Computed values

r2SCAN meta-GGA gives ZnPtNb2 in Pmmm a DOS(EF) (with SOC) of 0.62 per eV per atom and a SOC-corrected cohesive energy of 5.24 eV per atom.

r2SCAN meta-GGA predicts that Zn4RuTi5 in P4/mmm has a Ti 3d electron count per atom (filled states) of 3.1, a Ti 3d-band center vs. EF (occupied states) of -1.66 eV, a Ru 4d electron count per atom (filled states) of 7.4, a Ru 4d-band center vs. EF (occupied states) of -3.07 eV, a Zn 3d electron count per atom (filled states) of 9.9 and a Zn 3d-band center vs. EF (occupied states) of -7.35 eV.

r2SCAN meta-GGA predicts that yttrium oxyhydroxide in P2_1/m has an elastic constant C11 of 193 GPa, an elastic constant C12 of 79.2 GPa, an elastic constant C13 of 87.4 GPa, an elastic constant C22 of 192 GPa, an elastic constant C23 of 59.3 GPa and an elastic constant C33 of 210 GPa.

r2SCAN+rVV10 predicts that C18H36La2O18S6 in P-1 has a shear modulus of elasticity of 10.9 GPa, a Young's modulus of 28.7 GPa, a ν of 0.31, a D_calc of 2.14 g cm⁻³, a hydrostatic bulk modulus of 22.7 GPa and a universal anisotropy index A^U of 2.4.

r2SCAN meta-GGA gives La4COS2 in P2/m an average imaginary part of the interband relative permittivity (800–2500 nm) of 8.9.

r2SCAN+rVV10 gives BiLaS in P4/nmm a perceptual lightness L* of 72, a colour parameter a* of -3, a CIELAB b* (+ yellow, − blue) of 13 and a C* (CIELAB color) of 13.

r2SCAN+rVV10 gives TaK2RbTe4 in I-42m an E_f of -0.93 eV per atom.

r2SCAN+U predicts that MnMgLi2F6 in R3 has a hole mass parallel to the c-axis of 14 m₀.

r2SCAN meta-GGA gives In4Au3 in C2/m a volume-normalised absorption cross-section of a small spherical particle in water over 400–700 nm of 9.9 μm²/μm³ and a volume-normalised absorption cross-section of a small spherical particle in water over 700–1350 nm of 3.5 μm²/μm³.

r2SCAN meta-GGA gives ScPd8Te2 in Immm a Sc 3d projected DOS at the Fermi level (states/eV per Sc atom) of 0.32, a Pd 4d projected DOS at the Fermi level (states/eV per Pd atom) of 0.44, a Te 5s projected DOS at the Fermi level (states/eV per Te atom) of 0.053 and a Te 5p projected DOS at the Fermi level (states/eV per Te atom) of 0.83.

r2SCAN meta-GGA predicts that ZnPd2Sc in I4/mmm has a ρλ along the worst axis of 26.0 ×10⁻¹⁶ Ω m².

r2SCAN+rVV10 predicts that C9H11Cu2N15 in P-1 has a VB effective density of states at 300 K of 2.5e+20 cm⁻³ and an E(VB) − E(VB−1) in the spin channel of the valence-band maximum of 0.02 eV.

r2SCAN+U predicts that NbUO5 in P222_1 has an E_hull of 0.0 meV/atom and a D_calc of 6.89 g cm⁻³.

r2SCAN meta-GGA predicts that PtIr3 in R-3m has a DOS(EF) (with SOC) of 1.04 per eV per atom and a SOC-corrected cohesive energy of 6.04 eV per atom.

r2SCAN+rVV10 predicts that ScAgBaSe3 in Cmcm has a cell volume per atom of 25.1 A^3/atom.

r2SCAN meta-GGA predicts that Zn4AuY in Cmcm has a reflectance (λ = 450 nm) of 58 %, a reflectance (λ = 550 nm) of 64 %, a reflectance (λ = 633 nm) of 70 % and a reflectance (λ = 650 nm) of 72 %.

r2SCAN+U+rVV10 predicts that RbTlCuCl5 in C2/c has a Rb 4p electron count per atom (filled states) of 6.0, a DOS-weighted average of E − E_VBM over occupied Rb 4p states of -9.42 eV, a Tl 6s electron count per atom (filled states) of 1.1, a DOS-weighted average of E − E_VBM over occupied Tl 6s states of -6.51 eV, a Tl 6p electron count per atom (filled states) of 1.3 and a Cu 3d electron count per atom (filled states) of 9.8.

r2SCAN+rVV10 predicts that AmO2(IO3)2 in P21/c has an O 2p electron count per atom (filled states) of 4.7 and a DOS-weighted average of E − E_VBM over occupied O 2p states of -2.25 eV.

r2SCAN+U predicts that ZrPuBa2O6 in Fm-3m has a mean Bader basin volume V_Bader of Ba of 23.9 Å3, a mean Bader basin volume V_Bader of Pu of 15.3 Å3, a mean Bader basin volume V_Bader of Zr of 9.9 Å3 and a mean Bader basin volume V_Bader of O of 14.5 Å3.

r2SCAN shifted to the HSE06 gap gives Li3VO4·6H2O in R3 a RI (long-wavelength limit) of 1.60, an electronic contribution to the dielectric constant of 2.56, a refractive index at 589 nm of 1.62, a birefringence in the long-wavelength limit of 0.006, an optical anisotropy Δn (589 nm) of 0.007 and an Abbe value of 36.

r2SCAN meta-GGA gives Ag5Pt2Ba12 in C2/m a DOS(EF) (with SOC) of 0.68 per eV per atom.

r2SCAN+rVV10 gives Np2LiKTe4 in Cmcm a saturation magnetic polarisation Js of 0.35 T.

r2SCAN meta-GGA gives AuCuMg4La2 in Amm2 a ρλ along the worst axis of 23.1 ×10⁻¹⁶ Ω m².

r2SCAN meta-GGA predicts that V2GdEuO8 in I-4m2 has a V–O nearest-neighbor distance of 1.71 Å, a Eu–O nearest-neighbor distance of 2.35 Å and a Gd–O nearest-neighbor distance of 2.35 Å.